First-principles data

Within SCAN, a (11-20)-oriented rhombohedral GeSnSTe surface in R3m, no. 160 (8.3 Å film) (remark: doubtful: it includes the strain energy of another functional's geometry) is found to have a γ_surf of 0.2 J/m².
Within HSE06@PBE, a (11-20)-oriented rhombohedral Li4CdP2 surface in R-3m, no. 166 (10.9 Å film) is found to have a calculated smallest direct gap of 1.552 eV.
Within HSE06, a (11-20)-oriented trigonal ScGaN2 surface in P3m1, no. 156 (5.0 Å film) is found to have a calculated bandgap energy of 2.5 eV.
cubic Cu3O4 in Fd-3m, no. 227 was studied in PBEsol (remark: doubtful), where its enthalpy of formation equals -0.5 eV atom⁻¹.
Ge4Si3C in R3m was studied in PBEsol, where its density of states N(E) averaged over approximately EF ± 0.4 eV equals 0.123 states/eV per atom.
A (001) slab of Al (aluminum) (4.0 Å film) was studied in LDA, where its workfunction equals 4.6 eV. As measured, the (001) surface of Al (Fm-3m) has a work function of 4.41 eV (fcc, (001) face).
a (100)-oriented orthorhombic W2MoGe2Si4 surface in Fmm2, no. 42 (6.9 Å film) was studied in r²SCAN+SOC, where its density of states N(E) averaged over approximately EF ± 0.2 eV equals 0.641 states/eV per atom.
Within MACE-MPA-0 (machine-learned potential), monoclinic In2SeS in Cm, no. 8 (remark: doubtful: it includes the strain energy of another functional's geometry) is found to have an enthalpy of formation of -0.5 eV atom⁻¹.
The (100) surface of CaMnSi in P4/nmm (9.8 Å film) was studied in PBE, where its workfunction equals 3.4 eV.
Neutral interstitial Si in monoclinic YScSi2O7 in C2, no. 5 (33-atom cell, from the pure elements) was studied in WC (remark: doubtful: it includes the strain energy of another functional's geometry), where its E_f equals 4.7 eV.
Within PBE, neutral Hg on the Zn site (site 3 of 3) in monoclinic MgHgZn3S5 in Cm, no. 8 (30-atom cell, from the pure elements) (remark: doubtful: it includes the strain energy of another functional's geometry) is found to have an E_f of 1.6 eV.
Within r²SCAN, a (100) slab of orthorhombic CaSb2 (calcium diantimonide) in Cmcm, no. 63 (6.8 Å film) (remark: doubtful: it includes the strain energy of another functional's geometry) is found to have a γ_surf of 0.8 J/m².